Simulation summary

With GGA-PBE, we obtain for a 2D form of In2GaSe2S a mixing enthalpy ΔH_mix with respect to In2GaSe3 and In2GaS3 in the same 2D structure of 0.270 meV per atom.
Calculations on a 2D form of In4Ga2Se3S3 with SCAN (remark: doubtful: it includes the strain energy of another functional's geometry) yield a mixing enthalpy ΔH_mix with respect to In2GaSe3 and In2GaS3 in the same 2D structure of 5.907 meV per atom.